{"formula": "α-cristobalite SiO₂(101) with a surface OCH₃ density of 4.9 nm⁻²", "case": "band of the O-C stretch of CH3 bonded to O (mixed with the Si-O stretch of O bonded to C and Si; 8 modes per cell), 1.6 nm² per periodic cell", "xc": "PBEsol", "remark": "not checked against measurements; rough, from few k-points", "IR intensity per cell summed over both in-plane directions [km/mol]": 210}
{"formula": "Si(110) with a full monolayer of H in on-top sites", "case": "band of the antisymmetric Mo-O stretch of O bonded to Mo (one mode per cell) at the reacting site after the step Si-H* + MoO2Cl2 → Si-MoO2Cl* + HCl, 1.3 nm² per periodic cell", "xc": "PBEsol", "remark": "not checked against measurements; another conformer than in r2SCAN+rVV10; a dipole slope is far from the other methods'; the product may have lower forms; rough, from few k-points", "IR intensity per cell summed over both in-plane directions [km/mol]": 300}
{"formula": "amorphous Si3N4 with 4.3 F and 4.3 NH per nm²", "case": "band of the N-H stretch of hydrogen-bonded NH bonded to two Si (2 modes per cell), 1.2 nm² per periodic cell", "xc": "rev-vdW-DF2", "remark": "not checked against measurements; one small patch, and a learned potential made the glass", "IR intensity per cell with the field normal to the surface [km/mol]": 25}
{"formula": "clean W(110) surface", "case": "band of the symmetric C-H stretch of CH3 bonded to C (one mode per cell) at the reacting site after the step EtSH → SEt* + H* (EtSH dissociates at a bond to H), 1.1 nm² per periodic cell", "xc": "rev-vdW-DF2", "remark": "not checked against measurements; the product may have lower forms", "IR intensity per cell with the field normal to the surface [km/mol]": 4.3}
{"formula": "a-InGaZnO₄ with 6.9 surface OH sites per nm²", "case": "band of the O-H stretch of OH bonded to Ga (the higher in wavenumber of 2 such; one mode per cell) at the reacting site after the step O-GaMe2* + H2O → O-GaMe(OH)* + CH4 (earlier: GaMe3 binds at O-H and loses Me as CH4), 1.2 nm² per periodic cell", "xc": "PBEsol", "remark": "not checked against measurements; one small patch, and a learned potential made the glass; the product may have lower forms", "IR intensity per cell with the field normal to the surface [km/mol]": 0.9}
{"formula": "4H-SiC(0001):H (1 H per top Si)", "case": "band of the antisymmetric C-H stretch of CH3 bonded to N (the 3rd highest in wavenumber of 3 such; 6 modes per cell) at the reacting site after the step Si-H* + Hf(NMe2)4 → Si-Hf(NMe2)3* + HNMe2, 1.0 nm² per periodic cell", "xc": "PBEsol", "remark": "not checked against measurements; the product may have lower forms", "IR intensity per cell with the field normal to the surface [km/mol]": 98}
{"formula": "Ru(0001), with a quarter layer of O in hcp hollows (2×2)", "case": "band of the skeletal bend at CH bonded to two C and Pt (mixed with the symmetric Pt-C stretch of CH3 bonded to Pt; the higher in wavenumber of 2 such; one mode per cell) at the reacting site after the step Pt(MeCp)Me3 → Pt(MeCp)Me2* + Me*, 1.0 nm² per periodic cell", "xc": "rev-vdW-DF2", "remark": "not checked against measurements; the product may have lower forms", "IR intensity per cell with the field normal to the surface [km/mol]": 0.8}
{"formula": "clean Mo(110) surface", "case": "band of the up-and-down vibration of H bonded to three Mo (mixed with the in-plane vibration of H bonded to three Mo; one mode per cell) at the reacting site after the step OMe* → H2C=O* + H* (earlier: OMe is adsorbed alone), 1.1 nm² per periodic cell", "xc": "r²SCAN+rVV10", "remark": "not checked against measurements; the product may have lower forms", "IR intensity per cell with the field normal to the surface [km/mol]": 0.5}
{"formula": "clean Ir(111) surface", "case": "band of the umbrella of CH3 bonded to Si (3 modes per cell) at the reacting site after the step SiHMe3 → SiMe3* + H*, 1.0 nm² per periodic cell", "xc": "r²SCAN+rVV10", "remark": "not checked against measurements; the product may have lower forms", "IR intensity per cell with the field normal to the surface [km/mol]": 4.0}
{"formula": "hydroxyl-terminated monoclinic HfO₂(1̄11) with 2.3 terminal and 2.3 bridged OH per nm²", "case": "band of the antisymmetric Hf-O stretch of O bonded to two Hf (mixed with the antisymmetric Hf-O stretch of O bonded to three Hf; one mode per cell) at the reacting site after the step O-H* + O-Hf(OH)3* → (O)2Hf(OH)2* + H2O (earlier: HfCl4 binds at O-H and loses Cl as HCl, then H2O replaces the grafted group's Cl with OH, releasing HCl (three times)), 1.3 nm² per periodic cell", "xc": "PBEsol", "remark": "not checked against measurements; the product may have lower forms; less sure, as it couples to atoms that were held", "IR intensity per cell with the field normal to the surface [km/mol]": 19}